Formula & System & Functional & Remark & Change in ionisation energy from the bare film (from the bulk band edge, mean of both faces) [eV] \\
\hline
unsupported (011) nanosheet comprising 8 cationic layers of orthorhombic Pca21-ZrO$_2$ & polar axis along c, each face with 1 × (2 N substituted for 3 O) per 38 Å² surface cell & one-shot HSE06 on r2SCAN+rVV10 orbitals and geometries & not checked against measurements; the bare film is only metastable & 0.46 \\
unsupported (011) nanosheet comprising 4 cationic layers of orthorhombic Pca21-Hf$_{0.5}$Zr$_{0.5}$O$_2$ & spontaneous polarization along c, Hf/Zr/Hf/Zr plane sequence, 3 H$_2$O/37 Å² adsorbed on each face, 1 H⁺/37 Å² shifted from the + face to the − face & one-shot HSE06 on r2SCAN+rVV10 orbitals and geometries & not checked against measurements; the bare film is only metastable; some molecules are loosely bound and turn easily; sensitive to the arrangement of H & 0.23 \\
unsupported (011) nanosheet comprising 6 cationic layers of orthorhombic Pca21-HfO$_2$ & polar along c, added OH⁻/H⁺ ion pairs at 1 per 37 Å² cell, anion on the positive face and cation on the negative & r2SCAN+rVV10 & not checked against measurements; the bare film is only metastable; sensitive to the arrangement of H & 0.19 \\
free-standing GeO$_2$ in the rutile structure (P42/mnm, (100) slab, thickness = 6 cation layers) & 2 by 2 cell, each surface having taken up 3 H$_2$O for every 51 Å² & one-shot HSE06 on r2SCAN+rVV10 orbitals and geometries & not checked against measurements; sensitive to the arrangement of H & -1.87 \\